## monoclinic ordered Ag₃Si₀.₅Ge₀.₅Te₄ (space group Pm)
HSE06 results
remark: doubtful: it includes the strain energy of another functional's geometry
mixing energy relative to Ag₃SiTe₄ and Ag₃GeTe₄ in the Pmn21 structure: 0.003 meV atom⁻¹